{"compound": "BaZnBe2(BO3)2F2", "space_group": "P-3", "system": "at 300 K", "method": "r2SCAN", "lattice thermal conductivity [W m⁻¹ K⁻¹]": 4.8, "isotopically pure lattice thermal conductivity [W m⁻¹ K⁻¹]": 4.9, "κ_lat (grain size 100 nm) [W m⁻¹ K⁻¹]": 3.7, "lattice thermal diffusivity αL [mm²/s]": 1.9, "volumetric specific heat at constant volume [MJ/(m³ K)]": 2.61, "heat-capacity-weighted anharmonic linewidth-to-frequency ratio in percent": 2.2}
{"compound": "Mg3Ga2Se6", "space_group": "R3", "method": "r2SCAN+rVV10 and r2SCAN", "αe": 0.717, "polaronic binding energy of a conduction electron [meV]": 23, "m*_pol (electron) [m_0]": 0.29, "hole Fröhlich parameter αh": 2.00, "polaronic binding energy of a hole [meV]": 67, "polaron-renormalised hole mass [m_0]": 2.7}
{"compound": "LiAsF6", "space_group": "R-3", "system": "p-type carriers", "method": "r2SCAN with spin–orbit coupling", "remark": "The holes are so heavy that they may hop rather than move in bands, which the calculation assumes", "Seebeck coefficient α for a doping density of 1e+18/cm³ at 600 K [μV/K]": 947, "Seebeck coefficient α for a doping density of 1e+19/cm³ at 600 K [μV/K]": 748, "Seebeck coefficient α for a doping density of 1e+20/cm³ at 600 K [μV/K]": 550, "Seebeck coefficient α for a doping density of 1e+21/cm³ at 600 K [μV/K]": 351}
{"compound": "Cd2TeSe", "space_group": "P-4m2", "method": "r2SCAN with spin–orbit coupling", "remark": "The undoped crystal's own electrons and holes change the coefficient by 10 μV/K or more up to 10¹⁸ per cm³ at 900 K, and the second set's often at heavier doping and lower temperature too. Those values hang on the gap, and on giving electrons and holes the same relaxation time. r2SCAN usually makes a gap too narrow. HSE06 gives these bands a gap of 1.11 eV", "ni(600 K) [cm⁻³]": 6.4e+15, "ni(900 K) [cm⁻³]": 1.6e+17}
{"compound": "MnCo4Ga3", "space_group": "Pmmm", "method": "PBEsol", "room-temperature resistivity [μΩ cm]": 19.0}
{"compound": "pseudowollastonite (CaSiO3)", "space_group": "C2/c", "method": "r2SCAN", "remark": "without LO-TO splitting", "highest Γ-point phonon frequency [cm⁻¹]": 1171}
{"compound": "Ba4AgSb3O12", "space_group": "Im-3m", "method": "HSE06 with spin–orbit coupling", "intrinsic Seebeck coefficient at 900 K [μV/K]": -514}
{"compound": "Ga3O3(AsO4)", "space_group": "R3m", "system": "at 300 K", "method": "r2SCAN", "κL,a [W m⁻¹ K⁻¹]": 4.8, "phonon thermal conductivity along b [W m⁻¹ K⁻¹]": 4.8, "lattice part of the thermal conductivity along c [W m⁻¹ K⁻¹]": 5.1}
{"compound": "Nb2SnC MAX phase", "method": "PBEsol with spin–orbit coupling", "transition temperature Tc calculated with μ* set to 0.10 [K]": 1.0, "transition temperature Tc calculated with μ* set to 0.16 [K]": 0.15}
{"compound": "SrS", "space_group": "Pm-3m", "system": "holes", "method": "r2SCAN with spin–orbit coupling", "Seebeck coefficient α for a doping density of 1e+18/cm³ at 600 K [μV/K]": 631, "Seebeck coefficient α for a doping density of 1e+19/cm³ at 600 K [μV/K]": 434, "Seebeck coefficient α for a doping density of 1e+20/cm³ at 600 K [μV/K]": 242, "Seebeck coefficient α for a doping density of 1e+21/cm³ at 600 K [μV/K]": 96}
{"compound": "YbOCl", "space_group": "R-3m", "method": "r2SCAN+rVV10 and HSE06", "band center of the strongest IR absorption [cm⁻¹]": 396, "IIR of the strongest band [km/mol]": 820, "sum of infrared (IR) band intensities [km/mol]": 1188, "highest polar LO phonon frequency [cm⁻¹]": 534}
{"compound": "ThSe3", "space_group": "P2_1/m", "method": "r2SCAN+rVV10", "root mean square displacement (RMSD) of Th along the crystallographic a axis at 298 K [Å]": 0.093, "RMS atomic displacement (Th, b axis, 298 K) [Å]": 0.077, "rms vibrational amplitude of thorium in the c direction at 298 K [Å]": 0.107, "root mean square displacement (RMSD) of Se along the crystallographic a axis at 298 K [Å]": 0.112, "RMS atomic displacement (Se, b axis, 298 K) [Å]": 0.110, "rms vibrational amplitude of selenium in the c direction at 298 K [Å]": 0.125}